DFT results

| Compound | Space group | System | Method | Remark | Result |
|---|---|---|---|---|---|
| YAlSe3 | Pm | (20-1) surface, ending in Se (out of AlSe2) over Se and Y, from the bulk band edges | r²SCAN+rVV10 | - | EA 3.39 eV |
| ZrCaGeO$_{5}$ | P$\bar{1}$ | nitrogen at the oxygen position, Wyckoff position 2i (0.31, 0.89, 0.63) | r²SCAN with HSE06 band edges | further charges may be stable | (3+/2+) CTL above the VBM 1.59 eV; (3+/2+) CTL below the CBM 4.08 eV; (2+/+) CTL above the VBM 1.94 eV; (2+/+) CTL below the CBM 3.73 eV; (+/0) CTL above the VBM 1.94 eV; (+/0) CTL below the CBM 3.73 eV |
| MgSrP$_{3}$O$_{2}$N$_{5}$ | P2$_{1}$/c | sulfur at the nitrogen position, 4e site, x = 0.01, y = 0.7, z = 0.8, in the growth limit that most favours the defect | r²SCAN with HSE06 band edges | - | formation energy (E$_{F}$ = E$_{g}$/2) 2.94 eV |
| ZnAl2S4 | Fd-3m | Eu on Zn's site | r²SCAN with HSE06 band edges | - | number of singly occupied orbitals in the +1 charge state 6; number of singly occupied orbitals in the 0 charge state 7 |
| C49 HfSi$_{2}$ | - | neutral missing silicon atom, Si-rich growth conditions, 4c site at fractional coordinates (0, 0.45, 0.25) | r²SCAN | - | formation energy E$_{f}$ 0.49 eV |
| Al$_{3}$Ba$_{3}$As$_{5}$ | R$\bar{3}$c | oxygen at the arsenic position, reduced coordinates (0.63, 0, 0.25), position 18e | r²SCAN+rVV10 with HSE06 band edges | - | PL FWHM (300 K, hole capture, initial charge -1) 0.42 eV |
| GeAsTe3 | P21/m | (100) surface, ending in half a plane of Ge over Te | r²SCAN+rVV10 | - | mean E$_{surf}$ 0.35 J m-2; azimuthally averaged mean surface stress (tensile > 0) 0.3 N/m |
| half-Heusler BiCuMg | F$\bar{4}$3m | (110) face, terminated by BiCuMg over BiCuMg | r²SCAN | - | surface formation energy 0.69 J m-2 |
| Y2Fe17C3 | R-3m | (11-20) surface, ending in 2 Fe over Fe | r²SCAN | - | workfunction 4.15 eV |
| InGa3N4 | P-43m | (110) surface, ending in N over 2 Ga, from the bulk band edges | r²SCAN | - | valence band maximum below the vacuum level 6.09 eV |
| Ba$_{3}$NF$_{3}$ | P2$_{1}$/m | nitrogen-on-fluorine antisite, 2e (0.01, 0.25, 0.11), μ$_{i}$ from equilibrium with the host's decomposition phases | r²SCAN with HSE06 band edges | further charges may be stable | ΔE$_{f}$(q = -1) with the Fermi energy at the VBM 2.84 eV; ΔE$_{f}$(q = -2) with the Fermi energy at the VBM 3.83 eV |
| CuTaS3 | Pnma | (102) surface, ending in S over S, from the bulk band edges | HSE | - | EA 5.19 eV |